aluminum nitride AlN (space group P63mc), substitutional S on the N site at a pure-edge threading dislocation (b = a), Burgers vector 1/3⟨11-20⟩, line along [0001], glide plane (1-100), core structure: 4 ring, one defect per 10.0 Å of line
functional: r2SCAN
remark: this method missed its lab check in Si; the clean core has a lower form, which was corrected for; the core shifts or is rebuilt, so it depends on the defects' spacing
defect–dislocation binding energy for q = +1, positive for attraction: 2.52 eV

Ge (space group Fd-3m), substitutional Au on the Ge site at the 30° Shockley partial dislocation, Burgers vector 1/6⟨112⟩, line along ⟨110⟩, glide plane (111), core structure: glide set, with its core atoms paired along the line, one defect per 16.1 Å of line
functional: r2SCAN
remark: this method missed its lab check in Si
segregation energy to the dislocation with E_F at VBM + 0.09 eV, sign chosen so that positive means attraction: 1.27 eV
segregation energy to the dislocation with E_F at VBM + 0.23 eV, sign chosen so that positive means attraction: 1.32 eV

SiC (space group P63mc), He_i at the 30° C-core Shockley partial in the basal plane, 4H polytype, Burgers vector 1/3⟨1-100⟩, line along ⟨11-20⟩, glide plane (0001), core structure: glide set, with its core atoms paired along the line, one defect per 12.3 Å of line
functional: HSE06 on r²SCAN geometries
remark: the same calculation in r2SCAN missed its lab check in Si
segregation energy to the dislocation with E_F at VBM + 0.46 eV, sign chosen so that positive means attraction: 1.26 eV
segregation energy to the dislocation with E_F at VBM + 2.39 eV, sign chosen so that positive means attraction: 1.26 eV

Si (space group Fd-3m), Fe_i at the core of the vacancy-type Frank partial dislocation, Burgers vector 1/3⟨111⟩, line along ⟨110⟩, fault plane (111), core structure: 5/7 ring, with every atom fourfold, one defect per 15.4 Å of line
functional: r2SCAN
remark: this method missed its lab check
defect–dislocation binding energy for q = +1, positive for attraction: 0.46 eV
defect–dislocation binding energy for q = 0, positive for attraction: 0.59 eV

gallium arsenide GaAs (space group F-43m), Al substituting for Ga at the Ga core of a 30° Shockley partial, Burgers vector 1/6⟨112⟩, line along ⟨110⟩, glide plane (111), core structure: glide set, with its core atoms paired along the line, one defect per 16.0 Å of line
functional: dielectric-dependent r²SCAN hybrid on r²SCAN geometries
remark: the same calculation in r2SCAN missed its lab check in Si
defect–dislocation binding energy for q = 0, positive for attraction: 0.04 eV

indium phosphide InP (space group F-43m), P vacancy at the In core of the Lomer dislocation, Burgers vector 1/2⟨110⟩, line along ⟨110⟩, glide plane (001), core structure: 5/7 ring, one defect per 16.7 Å of line
functional: r2SCAN
remark: this method missed its lab check in Si; includes the potential of a charged line, which depends on the cell; the crystal between the cell's cores is strongly sheared
segregation energy to the dislocation with E_F at VBM + 0.37 eV, sign chosen so that positive means attraction: 1.98 eV
segregation energy to the dislocation with E_F at VBM + 0.61 eV, sign chosen so that positive means attraction: 1.98 eV

gallium nitride GaN (space group P63mc), copper on the gallium site at the undissociated basal-plane screw dislocation, Burgers vector 1/3⟨11-20⟩, line along ⟨11-20⟩, core structure: shuffle set, in the middle of a six-membered ring, one defect per 12.7 Å of line
functional: dielectric-dependent r²SCAN hybrid on r²SCAN geometries
remark: the same calculation in r2SCAN missed its lab check in Si
defect–dislocation binding energy for q = -1, positive for attraction: 1.20 eV